First-principles data

rev-vdW-DF2 predicts that the band of the antisymmetric deformation of CH3 bonded to Si (6 modes per cell) at the reacting site after the step O-H* + SiMe3(NMe2) → O-SiMe3* + HNMe2 on (2×1)-reconstructed Ge(100) surface with each dimer capped by one OH and one H and all OH on the same side of the row (1.3 nm² cell) (remark: not checked against measurements; the product may have lower forms) has an infrared intensity per cell for polarization perpendicular to the surface of 4.5 km/mol.

ωB97M-V//ωB97X-D3(BJ) gives the metathesis reaction Ga(C₂H₅)₃ + SiH₂Cl₂ → Ga(C₂H₅)₂Cl + SiH₂ClCH₂CH₃ in the gas phase a quantum tunnelling correction factor at 100 °C from the Eckart model for the highest transition state of 1, a quantum tunnelling correction factor at 200 °C from the Eckart model for the highest transition state of 1, a quantum tunnelling correction factor at 300 °C from the Eckart model for the highest transition state of 1 and a quantum tunnelling correction factor at 400 °C from the Eckart model for the highest transition state of 1.

r2SCAN gives a Mo(Al) center in Al₇BN₈ (Cm, no. 8) (an ordered alloy, on the 4b site with 4 N neighbours at a mean 1.90 Å) (remark: this charge state isn't settled) a Q_Bader(Mo), q = 0 of 1.45 e and a Q_Bader(Mo), q = -1 of 1.05 e.

RPBE-D3//r²SCAN+rVV10 gives hexafluorobutadiene adsorbed on fluorinated wurtzite ZnO(10-10), with 11.9 F per nm² (coverage 0.75 per nm², intact) (remark: not checked against measurements; the surface is metastable, as it has a lower form; a bond of the surface opens) an E_ads (negative for stable adsorption) of 0.09 eV.

HSE06 on r²SCAN geometries predicts that an O atom (bonded to 2 In and 2 Zn at 1.99 to 2.23 Å) in amorphous In-Zn mixed oxide with a molar In-to-Zn ratio of 2:1 (defect-free, quenched sample 2) (remark: such values missed their lab check; a learned potential made the glass) has a ¹⁷O NMR quadrupolar coupling parameter C_Q of 2.06 MHz.

r²SCAN with semicore states gives an O atom (bonded to 3 In at 2.09 to 2.16 Å) in low-density amorphous structure of InGaZnO₄ at 5.53 grams per cubic centimetre (defect-free, quenched sample 3) (remark: such values missed their lab check; a learned potential made the glass) a ¹⁷O NMR quadrupolar coupling parameter C_Q of 3.17 MHz.

rev-vdW-DF2 gives a 6-atom Fe cluster on monolayer MoS2 (unreacted with the surface) (remark: the same calculation in r2SCAN+rVV10 missed its lab check; its magnetic state differs between methods; the flat form isn't level) an energy of the heaped or upright form less the flat-lying form of -1.89 eV.

HSE06 on r²SCAN geometries predicts that As-site O at the 30° Ga-core Shockley partial in GaAs (F-43m, no. 216) (Burgers vector 1/6⟨112⟩, line along ⟨110⟩, glide plane (111), core structure: glide set, with its core atoms paired along the line, one defect per 16.0 Å of line) (remark: not checked against measurements) has a lowest-formation-energy charge state in the dislocation core, EF at midgap of 1 e, an equilibrium charge state q in the bulk for EF = E_VBM + Eg/2 of 1 e and an ε(+1/-1) − E_VBM in the bulk of 0.96 eV.

r²SCAN+rVV10 predicts that sodium-substituted bulk Zn₀.₆₇Mg₀.₃₃O in the graphite-like hexagonal phase (sheets held planar, 4.17% of cations substituted, compensated by removing 2.08% of the oxygen) (stress-free, one quasi-random Zn30Mg16Na2O47 cell) (remark: not checked against measurements) has a lattice constant a of 3.461 angstrom and a c-axis lattice parameter of 4.322 angstrom.

r²SCAN ΔSCF predicts that an O atom (neighbours In at 2.10 Å (which has 6 O), In at 2.12 Å (5 O), In at 2.14 Å (6 O)) in In-Ga-Zn oxide (amorphous, 3:1:1 metal atomic ratio) (defect-free, quenched sample 3) (remark: not checked against measurements; a learned potential made the glass) has a core-electron binding energy shift ΔCEBE of O 1s from the O mean in the defect-free film of -0.36 eV.

r²SCAN+rVV10 gives HfO₂:Ce (Pca2₁, Ce on 6.25% of cation sites) ((111) film at -3% biaxial strain, one quasi-random Hf30Ce2O64 cell, uniform polarization reversal with the polar and spacer layers swapping roles) an average relative displacement of anions and cations on polarization reversal of 0.580 angstrom and a path-averaged dynamical charge of the anion of -1.95 e.

r2SCAN predicts that an O atom (bonded to 2 In and 1 Ga; 3.90 Å from the defect) at interstitial H (charge -1; as a hydroxyl; nearest metals Ga at 2.5 Å, Ga at 2.6 Å, In at 2.8 Å, Ga at 3.1 Å and Ga at 3.1 Å) in In-Ga-Zn oxide (amorphous, 2:1:1 metal atomic ratio) (remark: not checked against measurements; a learned potential made the glass; it may ionize in a larger cell; metals trap two of the electrons, and in HSE06 such forms are almost never as stable as charge +1; includes a lasting rearrangement of the glass; without the cell's charged background, about 0.2 eV higher per unit of positive charge; with the core hole its sign may differ) has an O 1s binding energy shift without final-state effects, relative to the O average in the defect-free film of -0.40 eV and a ΔEB(O 1s, initial state) with respect to the same site in the defect-free cell of -0.22 eV.

LDA gives a 3-layer stack of WS2 in AbA BcB CbC stacking (sites lettered from the bottom, anions in capitals) (remark: not checked against measurements) an avg. ESP at layer 2 atoms minus avg. ESP at layer 1 atoms (bottom-up numbering) of -66.5 mV and an avg. ESP at layer 3 atoms minus avg. ESP at layer 2 atoms (bottom-up numbering) of -13.0 mV.

rev-vdW-DF2 predicts that ClF3 adsorbed on bare C54-TiSi2(001) (coverage 0.64 per nm², reacted: split into Cl (on Ti) and 3 × F (on Ti), 3 Cl-F bonds opened) (remark: not checked against measurements; the thin slab distorts; the surface is metastable, as it has a lower form) has a reactive chemisorption energy, gas-phase reference (negative = exothermic) of -14.26 eV.

r²SCAN+rVV10 gives MgO(111) (fluorinated, initial bridging F: 13.1 nm⁻², O replaced: 4.4 nm⁻², 2 F added per O removed) (0.92 nm² cell) (remark: a rebuilt layer, which a real surface needn't reach) an average Bader charge, before surface modification, on surface Mg atoms that receive 1 added F of 1.75 e, a post-modification mean Bader charge of surface Mg bound to 1 added F of 1.76 e, a bond distance before modification, averaged over the intact back bonds to the F and O neighbors of surface Mg that goes on to bind 1 added F of 2.058 angstrom and a mean interatomic distance along the retained back-bonds between surface Mg bound to 1 newly introduced F and its F and O neighbours, following modification of 2.062 angstrom.

r²SCAN+rVV10 gives the reaction Al* + F* + HNMe2(g) → Al(NMe2)* + HF(g) at a top Al atom (originally bonded to 3 F and 3 O) on fluorinated α-Al₂O₃(0001) with 10.2×10¹⁴ F/cm² (in a rebuilt form of the surface, 1.37 nm² cell) (remark: not checked against measurements; the starting site has a lower form; the surface has many rebuilt forms, and lower ones may exist) a ligand uptake energy (negative = exothermic) of 0.06 eV.

r2SCAN gives H interstitial defect in the vicinity of the monoclinic HfO₂(001)/a-SiO₂ interface (1.5 Å into the amorphous SiO2 from interface 1, bonded to 1 O at charge +1, bonded to 1 Hf + 1 Si at charge -1) (remark: one site in one model; the same calculation in HSE06 missed its lab check) a trap level Et(+1/-1) above EV of monoclinic HfO₂ of 3.19 eV.

optB88-vdW on rev-vdW-DF2 geometries gives an ordered monolayer of the phosphonic acid C12H27O3P (R-PO(OH)2 → RPO3H* + ½ H2, R = dodecyl) on clean TiN(100) (4.48 molecules per nm², 2 per cell) (remark: this kind of calculation missed its lab check; such changes were mostly too negative; noisy by about 0.05 eV) a ΔΦ of 0.44 eV.

r2SCAN gives a Clᵢ center in bixbyite Y₂O₃ (remark: the guest may have taken a host atom's site) a nearest-neighbour distance dNN of Cl (neighbour: Y), charge +1 of 2.53 angstrom.

HSE06 predicts that Ge_Zn-H complex near the a-HfO₂/a-InGaZn₄O₇ interface (2.3 Å into the amorphous InGaZn4O7 from interface 1) (remark: one site in one model; not checked against measurements) has a binding energy versus interstitial H 5.8 Å into amorphous InGaZn₄O₇, positive if bound, p-type limit with EF at the a-InGaZn₄O₇ VBM of 0.65 eV and a hydrogen binding energy with respect to interstitial H 5.8 Å into amorphous InGaZn₄O₇ (positive = bound), Fermi level at the conduction-band minimum of amorphous InGaZn₄O₇ of 0.65 eV.

ωB97M-V/C-PCM//B3LYP-D4 predicts that the Si–N scission reaction between F⁻ and a water-solvated silicon nitride cluster (Si(OH)₃-NH₂) (4 further explicit waters, etchant at 1 mol/L, associative path) (remark: this method missed its lab check) has a Gibbs free energy change for forming the third intermediate (adduct) from the isolated reactants at 25 °C of 9.2 kJ mol⁻¹, a ΔG(isolated reactants → Si–N cleavage TS4) at 25 °C of 12.7 kJ mol⁻¹ and a Gibbs energy ΔG of the post-reactive complex relative to the reactants at infinite separation (25 °C) of -32.0 kJ mol⁻¹.

PBEsol on HSE06 geometries gives the model's 2 O atoms bonded to three Hf and one In in the amorphous HfO2 in a stack of a-HfO₂/a-In₃GaZn₂O₈ stack (remark: atoms' shifts narrowly missed their lab check; one small model of the interface; includes this model's interface dipole) a mean initial-state O 1s BE shift vs. the mean line inside the a-In₃GaZn₂O₈ of 0.33 eV, a lowest initial-state O 1s BE shift with respect to the average line position inside the a-In₃GaZn₂O₈ of 0.25 eV and a highest initial-state O 1s CLS from the average line in the interior of the amorphous In₃GaZn₂O₈ of 0.40 eV.

PBE0-D3(BJ)/SMD//B3LYP-D4 predicts that ethylenediamine-assisted hydrolysis of the Si–N bond in the silicon nitride cluster model Si(NHSiH₃)₃-NH₂ in aqueous solution (3 further explicit waters, etchant at 1 mol/L, associative path) (remark: this method missed its lab check; the change with temperature is unreliable; ωB97M-V's Si-N barriers are far below those from measured etch rates) has a log10 of the reaction rate per bond in 1/s from the Eyring equation at 80 °C with 1 M etchant of 2.5.

ωB97X-D3(BJ) predicts that gaseous MoCp2(OMe)⁻ (singlet, anion of: bis(cyclopentadienyl)(methoxo)molybdenum) has a shortest Mo–C bond length (central atom to ligand) of 2.215 angstrom, a maximum centre-to-ligand Mo–C distance of 2.319 angstrom, a d(Mo–O) of 2.089 angstrom, a Cp(centroid)–Mo–Cp(centroid) angle of 148 deg and an angle subtended at Mo by the cyclopentadienyl ring centre and the O atom of 106 deg.